Calculated properties

AsITe (space group P3m1) was studied in PET-MAD-S 1.6+D3(BJ) (machine-learned potential), where its isotropic shear modulus μ (Hill approximation) equals 14.43 GPa, its Young's modulus (Voigt–Reuss–Hill average) equals 35.78 GPa, its elastic tensor component C11 equals 58.65 GPa, its elastic tensor component C12 equals 16.96 GPa, its elastic tensor component C13 equals 9.43 GPa and its elastic tensor component C33 equals 30.35 GPa.
Within LDA, ZrGe2O6 (space group P-31m) is found to have an isotropic shear modulus μ (Hill approximation) of 125.5 GPa, a Young's modulus (Voigt–Reuss–Hill average) of 321.6 GPa, an elastic tensor component C11 of 431.3 GPa, an elastic tensor component C12 of 181.9 GPa and an elastic tensor component C13 of 169.5 GPa.
Within MACE-MPA-0 (machine-learned potential), Al2Ni3PdZr2 (space group P3m1) is found to have an isotropic shear modulus μ (Hill approximation) of 64.08 GPa, a Young's modulus (Voigt–Reuss–Hill average) of 167.8 GPa, an elastic tensor component C11 of 231.8 GPa, an elastic tensor component C12 of 108.5 GPa, an elastic tensor component C13 of 98.08 GPa and an elastic tensor component C33 of 249.5 GPa.
Within PET-OMat-S (machine-learned potential), Ag2Cs2S4Th (space group C2/m) is found to have an isotropic shear modulus μ (Hill approximation) of 15.14 GPa, a Young's modulus (Voigt–Reuss–Hill average) of 39.32 GPa, a Voigt-Reuss-Hill Poisson ratio ν_VRH of 0.299, a polycrystalline longitudinal elastic wave velocity v_l of 3.121 km s⁻¹, a transverse elastic wave velocity in the polycrystal of 1.672 km s⁻¹ and a Debye temperature (elastic) of 181.6 K.
Au4CuIn7 (space group P-43m) was studied in PET-OMAD-S (machine-learned potential), where its isotropic shear modulus μ (Hill approximation) equals 9.88 GPa, its Young's modulus (Voigt–Reuss–Hill average) equals 28.35 GPa, its elastic tensor component C11 equals 88.51 GPa, its elastic tensor component C12 equals 64.53 GPa, its elastic tensor component C44 equals 8.68 GPa and its Voigt-Reuss-Hill Poisson ratio ν_VRH equals 0.435.
Within GGA-PBEsol, LaSeS (space group Cm) is found to have an isotropic shear modulus μ (Hill approximation) of 21.38 GPa, a Young's modulus (Voigt–Reuss–Hill average) of 56.12 GPa, a highest Γ-point phonon frequency of the simulation cell of 391.6 cm^-1, a ΔE_mix vs. Immm LaSe2 and Immm LaS2 of 15.26 meV atom⁻¹, a Voigt-Reuss-Hill Poisson ratio ν_VRH of 0.312 and a polycrystalline longitudinal elastic wave velocity v_l of 3.901 km s⁻¹.
Within SevenNet-l3i5 (machine-learned potential), Cl4La4S3Se (space group Pm) is found to have an isotropic shear modulus μ (Hill approximation) of 20.98 GPa, a Young's modulus (Voigt–Reuss–Hill average) of 55.79 GPa, a highest Γ-point phonon frequency of the simulation cell of 248.1 cm^-1, a ΔE_mix vs. Pnma LaSeCl and Pnma LaSCl of 2.805 meV atom⁻¹, a Voigt-Reuss-Hill Poisson ratio ν_VRH of 0.330 and a polycrystalline longitudinal elastic wave velocity v_l of 4.092 km s⁻¹.
AlAs7Ga5In (space group R3m) was studied in GGA-PBEsol, where its isotropic shear modulus μ (Hill approximation) equals 38.95 GPa, its Young's modulus (Voigt–Reuss–Hill average) equals 97.83 GPa, its elastic tensor component C11 equals 125.2 GPa, its elastic tensor component C12 equals 40.40 GPa, its elastic tensor component C13 equals 33.55 GPa and its elastic tensor component C33 equals 136.2 GPa.
CdZn2HgSe3Te (space group Cm) was studied in Stillinger-Weber (force field), where its isotropic shear modulus μ (Hill approximation) equals 26.26 GPa, its Young's modulus (Voigt–Reuss–Hill average) equals 68.76 GPa, its highest Γ-point phonon frequency of the simulation cell equals 307.5 cm^-1, its ΔE_mix vs. Cm CdZn3Se3Te and Cm CdHg3Se3Te equals -1.568 meV atom⁻¹, its Voigt-Reuss-Hill Poisson ratio ν_VRH equals 0.309 and its polycrystalline longitudinal elastic wave velocity v_l equals 3.889 km s⁻¹.
Within PET-OMAD-S (machine-learned potential), PbFCl-type zirconium oxysulfide is found to have an isotropic shear modulus μ (Hill approximation) of 90.56 GPa, a Young's modulus (Voigt–Reuss–Hill average) of 231.9 GPa, an elastic tensor component C11 of 280.8 GPa, an elastic tensor component C12 of 129.5 GPa, an elastic tensor component C13 of 116.5 GPa and an elastic tensor component C33 of 298.3 GPa.
Within SevenNet-0 (machine-learned potential), C3Lu2N6 (space group C2/m) is found to have an isotropic shear modulus μ (Hill approximation) of 42.44 GPa, a Young's modulus (Voigt–Reuss–Hill average) of 113.3 GPa, a Voigt-Reuss-Hill Poisson ratio ν_VRH of 0.335, a polycrystalline longitudinal elastic wave velocity v_l of 5.417 km s⁻¹, a transverse elastic wave velocity in the polycrystal of 2.698 km s⁻¹ and a Debye temperature (elastic) of 391.9 K.
C5Si4Ta (space group P3m1) was studied in MACE-MPA-0 (machine-learned potential), where its isotropic shear modulus μ (Hill approximation) equals 102.2 GPa, its Young's modulus (Voigt–Reuss–Hill average) equals 261.6 GPa, its elastic tensor component C11 equals 360.9 GPa, its elastic tensor component C12 equals 121.2 GPa, its elastic tensor component C13 equals 105.8 GPa and its elastic tensor component C33 equals 391.3 GPa.